HSE06 gives the v_Pb (q = 0) defect (next to 3 S and 3 Te) in ordered PbS0.5Te0.5 (space group P-1, no. 2) (32-atom supercell) a calculated width of the largest electronic gap close to E_F of 1.200 eV and a calculated energy gap between occupied and unoccupied states of 0.000 eV.
r²SCAN predicts that the Cd_Ga defect in GaAg3Au3 (space group P63/m, no. 176) (site fraction 1/4) has a cell length a of 7.659 Å, a c lattice constant of 4.769 Å, an average nearest-neighbor distance at the 12-coordinate dopant site of 2.911 Å and a volume change per atom of 0.775 %.
r²SCAN gives a (110)-oriented Ag2CaTeSe4 surface (space group Imma, no. 74) (8.5 Å thick) a calculated electronic band gap of 0.21 eV.
HSE06 predicts that a (010)-oriented Cs2Sb surface (space group Pnma, no. 62) (9.5 Å thick) (remark: doubtful: the gap is so narrow that the bands may be crossed or inverted) has a calculated electronic band gap of 0.12 eV.
r²SCAN gives a (110)-oriented AuTaHf2 surface (space group P4/mmm, no. 123) (7.1 Å thick) a mean NN distance of 2.842 Å, a vertical distance between the film's topmost and bottommost nuclei of 4.774 Å and a shortest interatomic distance of 2.761 Å.
r²SCAN gives rutile tungsten dioxide (space group P42/mnm, no. 136) a ΔH_f of -2.02 eV/atom. Measurements on WO2 (monoclinic, P21/c) find a formation enthalpy of -589.5 kJ/mol (298 K).
r²SCAN predicts that Al6As5N (space group P31m, no. 157) has a hole effective mass (harmonic mean over directions) of 0.340 mₑ, a median optical excitation energy of 4.959 eV and an energy of mixing ΔE_mix (reference states: AlN and AlAs, both in space group P63mc) of 111.7 meV/atom.
MACE-MPA-0 (machine-learned potential) predicts that PbAgSm (space group Cmc21, no. 36) has a cell volume per atom of 25.9 A^3/atom.
r²SCAN predicts that a (110)-oriented Hf5C4N surface (space group C2/m, no. 12) (12.3 Å thick) has a mean NN distance of 2.188 Å, a vertical distance between the film's topmost and bottommost nuclei of 11.40 Å and a shortest interatomic distance of 2.029 Å.
PBEsol predicts that the v_In (q = 0) defect (site 2 of 8) in ordered InP0.625As0.375 (space group P3m1, no. 156) (48-atom supercell) (remark: doubtful: the moment doesn't fit the electron count, so bands are partly filled on this k-mesh) has a total magnetic moment per cell of 0.706 μB and a maximum local spin moment of 0.190 μB.
r²SCAN gives a (100)-oriented dimanganese boride surface (space group I4/mcm, no. 140) (5.0 Å thick) a near-Fermi-level density of states (DOS, window half-width ≈ 0.2 eV) of 0.472 states/eV per atom, an electron spin polarization in an energy window around E_F of 17.35 % and a maximum local spin moment of 3.448 μB.
LDA predicts that the v_In (q = 0) defect (site 2 of 2) in ordered In0.5Al0.5Sb (space group R3m, no. 160) (supercell size: 32 atoms, reference: pure elements) (remark: doubtful: it includes the strain energy of another functional's geometry) has a defect formation energy of 2.33 eV.
rVV10 predicts that a sheet of NbSn2S6 (space group R-3) (1 layer) has a near-Fermi-level density of states (DOS, window half-width ≈ 0.2 eV) of 0.259 states/eV per atom.
r²SCAN predicts that the (001) surface of Mo6Ag (space group Fmmm) (15.8 Å film) has a near-Fermi-level density of states (DOS, window half-width ≈ 0.2 eV) of 0.691 states/eV per atom.
OFR2 gives Li3Ag3Au5 (space group Cm) (remark: doubtful: it includes the strain energy of another functional's geometry) an energy of mixing ΔE_mix (reference states: Li3Au8 and Li3Ag8, both in space group C2/m) of -36.34 meV/atom.
r²SCAN+rVV10 predicts that the Pd_Ni defect (site 3 of 5) in Ni9Co3Fe4 (space group P-4m2, no. 115) (doped with 5.56% palladium) has a near-Fermi-level density of states (DOS, window half-width ≈ 0.4 eV) of 0.568 states/eV per atom, an electron spin polarization in an energy window around E_F of -54.64 %, a total magnetic moment per cell of 46.66 μB and a maximum local spin moment of 3.228 μB.